Calculated properties

formula	space group	case	method	remark	result
Zn7S6Se	Cm, no. 8	neutral v_S (site 5 of 6), 28-atom cell	GGA-PBEsol	-	calculated width of the largest electronic gap close to EF 2.056 eV; calculated E_LUMO − E_HOMO 2.056 eV
Ru4Cu4V	I4/mmm, no. 139	-	MACE-MPA-0 (machine-learned potential)	-	elastic stiffness constant C44 109.3 GPa; frequency of the highest optical mode at Γ in the computed cell 193.9 cm-1; polycrystalline Poisson's ratio ν (Hill average) 0.353; polycrystalline longitudinal sound velocity 5.329 km s⁻¹; aggregate shear-wave velocity VS 2.537 km s⁻¹; Debye temperature ΘD from the average sound velocity 362.2 K
CsRbSb2S4	C2	(100) surface, 15.8 Å film	HSEsol	doubtful: it includes the strain energy of another functional's geometry	surface formation energy 0.2 J m-2
RhSrF6	R-3m, no. 166	-	r²SCAN	doubtful: the run may have ended in a false, metastable or unconverged electronic or spin state	average DOS within approximately ±0.4 eV of the Fermi level 0.459 states/eV per atom; spin polarization near the Fermi level -90.50 %
WFePt2	P4/mmm	(110) surface, 3.8 Å film	r2SCAN+rVV10	-	WF 4.9 eV
TlGeSbBr6	P312, no. 149	neutral H_i, 27-atom cell, from the pure elements	LDA	doubtful: it includes the strain energy of another functional's geometry	formation energy E_f 2.2 eV
Mg2Hg2SeS3	Pm	-	r²SCAN	-	me* 0.18 m_e
Rh2Ti2AsP	P-4m2, no. 115	-	LDA	-	Voigt–Reuss–Hill shear modulus 63.76 GPa; Hill-averaged Young's modulus 172.1 GPa; polycrystalline Poisson's ratio ν (Hill average) 0.350; polycrystalline longitudinal sound velocity 6.181 km s⁻¹; aggregate shear-wave velocity VS 2.973 km s⁻¹; Debye temperature ΘD from the average sound velocity 398.0 K
La4N2O3	C2/m, no. 12	(0 1 0) facet, 7.3 Å film	HSE06	-	calculated direct gap Eg,dir 2.325 eV
WYN3	Ama2, no. 40	(0 1 0) facet, 21.7 Å film	optPBE-vdW	-	electron affinity 3.6 eV
Y2CsF7	Cmmm, no. 65	neutral v_F (site 2 of 3), 40-atom cell, from the pure elements	r2SCAN+D3(BJ)	-	formation energy E_f 6.9 eV
Zn5Cu4Ba2	C2/m, no. 12	(1 0 0) facet, 10.2 Å film	HSE06	-	average DOS within approximately ±0.2 eV of the Fermi level 0.381 states/eV per atom
Al3CuNiPt	P3m1, no. 156	Ag_Cu, 1 in 6	HSE06	-	substitution energy E_sub 0.8 eV
MoMnP2	P63/mmc, no. 194	-	HSE06	doubtful: it includes the strain energy of another functional's geometry	enthalpy of formation -0.4 eV per atom
Ni5Ge	Cmme	(110) surface, 8.1 Å film	HSE06	-	calculated VBM–CBM gap 0.0 eV
GeSiC	I41md, no. 109	(1 1 0) facet, 7.1 Å film	HSE06	-	valence band maximum below the vacuum level 5.5 eV